DFT results

At the r2SCAN+rVV10 level, Ba2PdNpS6 in C2/m shows a ΔHf of -1.61 eV/atom. At the r²SCAN level, Sc₆CoIn₂ in P6̄2m, #189 shows a ΔHf of -0.37 eV/atom. At the r2SCAN+rVV10 level, CaZnSb₂ in I4/mmm, #139 shows a ΔHf of -0.61 eV/atom. According to r2SCAN+U, Co₃CrO₈ in Cc, #9 has a ΔHf of -1.10 eV/atom. At the r2SCAN+U level, Mg₁₄FeCrO₁₆ in Pmmm, #47 shows a ΔHf of -2.85 eV/atom. At the r2SCAN+rVV10 level, CsLaTeBr2 in Cmcm shows a ΔHf of -2.00 eV/atom. According to r2SCAN+rVV10, Rb3Pm3ZrS8 in R-3m has a ΔHf of -2.07 eV/atom. At the r2SCAN+rVV10 level, Fr2AgAmI6 in Fm-3m shows a ΔHf of -1.31 eV/atom. According to r²SCAN, EuRuB₄ in Pbam, #55 has a ΔHf of -0.48 eV/atom. According to r²SCAN, LaAg₃Ga in Cm, #8 has a ΔHf of -0.28 eV/atom. At the r2SCAN+rVV10 level, Cs₂SnAs₂ in Ibam, #72 shows a ΔHf of -0.60 eV/atom. According to r2SCAN+U, CoMnGaO₄ in P4₁22, #91 has a ΔHf of -1.88 eV/atom. At the r2SCAN+rVV10 level, Sr2Rh2Br in P63/mmc shows a ΔHf of -0.93 eV/atom. According to r²SCAN, RbReF₆ in R3̄m, #166 has a ΔHf of -2.64 eV/atom. At the r2SCAN+rVV10 level, CuCrSnTe₄ in Imma, #74 shows a ΔHf of -0.27 eV/atom. According to r²SCAN, CaPd₅Si₂ in Immm, #71 has a ΔHf of -0.74 eV/atom.